DFT results

HSE06 run on chalcopyrite BeSiN2 (110), film thickness 10.1 Å finished: calculated band gap = 3.7 eV
LDA run on AlB2-type MgB2, Al_B, 1 out of 16 finished: density of states within about 0.4 eV of the Fermi level = 0.232 states/eV per atom
PBE run on rock-salt YBi (Fm-3m), (001) surface, 12.7 Å film finished: surface energy = 0.5 J/m2
r²SCAN run on ordered HfSnS3.5Se0.5 (No. 8), neutral Sn_Hf, supercell size: 24 atoms finished: mean outward shift of the defect site's first shell of neighbours = 0.021 Å, largest shift of a host atom = 0.126 Å
LDA run on 3R-MoS2 (No. 160), freestanding sheet, 1L finished: electron affinity = 4.4 eV [measured: MoS2 (P63/mmc): electron affinity = 4 eV]
PET-OMat-S (machine-learned potential) run on hafnium cobalt nickel silicide (HfCoNiSi2) (No. 119), (100) face, film thickness 5.5 Å finished: surface energy = 2.2 J/m2
rev-vdW-DF2 run on bulk Janus 2H-MoSSe finished: lattice constant a = 3.234 Å, lattice constant c = 12.64 Å
MACE-MPA-0 (machine-learned potential) run on niobium telluride (Nb3Te4) (No. 176), (0001) face, film thickness 5.5 Å finished: surface energy = 0.6 J/m2